| crystal | space group | case | functional | remark | isotropic ²⁹Si hyperfine coupling a [MHz] | axial ²⁹Si hyperfine coupling b (A∥ = a + 2b) [MHz] |
|---|---|---|---|---|---|---|
| 3C-CSi | F-43m | Si-site Ag (AgSi), 3C polytype, charge -1, spin 1, about C3v symmetry, nucleus: Si with 4 C at 1.81 to 1.90 Å, 3.8 Å from the atom with the most spin, mean of 3 alike | PBEsol on HSE06 geometries | the isotropic part lacks core polarization | -3.02 | -0.41 |
| diamond cubic Si | - | complex of an Au substitutional and an interstitial vanadium atom, charge +2, spin 1, about C2v symmetry, nucleus: Si with 4 Si at 2.35 to 2.42 Å and 1 V at 2.77 Å, 2.77 Å from the atom with the most spin, mean of 4 alike | r2SCAN on HSE06 geometries | the isotropic part lacks core polarization | -3.55 | -4.47 |
| hexagonal La2O3 | - | complex of La-site Si and La-site Zr (SiLa–ZrLa), charge +1, spin 1/2, about Cs symmetry, nucleus: Si with 4 O at 1.64 to 1.70 Å, 1 Zr at 3.09 Å and 2 La at 3.23 Å, part of the defect, 3.09 Å from the atom with the most spin | r2SCAN on HSE06 geometries | this charge is never the stable one; the isotropic part lacks core polarization | -38.8 | -0.40 |
| α-quartz SiO2 | P3221 | C on Si's site next to S on O's site, charge -1, spin 1/2, about C1 symmetry, nucleus: Si with 4 O at 1.60 to 1.62 Å, 2.71 Å from the atom with the most spin | DD-PBE0 on HSE06 geometries | a lower, rearranged state exists; the isotropic part lacks core polarization | -7.69 | -1.80 |
| sinoite (N2OSi2) | - | Si-site Co (CoSi), charge -2, spin 3/2, about C1 symmetry, nucleus: Si with 1 O at 1.56 Å and 3 N at 1.74 to 1.75 Å, 3.13 Å from the atom with the most spin | HSE06 | the isotropic part lacks core polarization | -4.62 | -0.57 |
| beta-N4Si3 | - | complex of Si-site Mg and antisite Si on the N sublattice (MgSi–SiN), charge -2, spin 1/2, on the N site with 3 Si at a mean 1.74 Å, about Cs symmetry, nucleus: Si with 4 N at 1.69 to 1.74 Å, 4.14 Å from the atom with the most spin, mean of 2 alike | r2SCAN on HSE06 geometries | the isotropic part lacks core polarization | -25.6 | -1.94 |
| zinc-blende GeSi | - | interstitial Co atom (Co_{i}), an ordered alloy, charge 0, spin 3/2, about Td symmetry, nucleus: Si with 4 Ge at 2.40 Å, 9.9 Å from the atom with the most spin, mean of 12 alike | PBEsol on HSE06 geometries | not a gapped ground state in this method; the isotropic part lacks core polarization | -0.82 | -0.07 |
| hafnon (HfO4Si) | - | missing Si atom (VSi), charge +2, spin 2, about Cs symmetry, nucleus: Si with 5 O at 1.65 to 1.86 Å, part of the defect, 3.28 Å from the atom with the most spin | HSE06 | a lower, rearranged state exists; the state is in doubt; the isotropic part lacks core polarization | 10.2 | -0.13 |
| HfO4Zr | Pc | complex of Hf-site Si and Hf-site Si (SiHf–SiHf), polar orthorhombic phase, Hf and Zr in alternate (001) planes, charge +1, spin 1/2, about C1 symmetry, nucleus: Si with 5 O at 1.68 to 1.81 Å, part of the defect, 1.81 Å from the atom with the most spin | r2SCAN on HSE06 geometries | a lower, rearranged state exists; the isotropic part lacks core polarization | 30.1 | -0.34 |
| wurtzite AlN | P6_3mc | complex of Al-site Si and Al-site Ti (SiAl–TiAl), charge +1, spin 1/2, about C1 symmetry, nucleus: Si with 4 N at 1.75 to 1.78 Å, part of the defect, 3.19 Å from the atom with the most spin | r2SCAN on HSE06 geometries | the isotropic part lacks core polarization | -26.8 | -1.43 |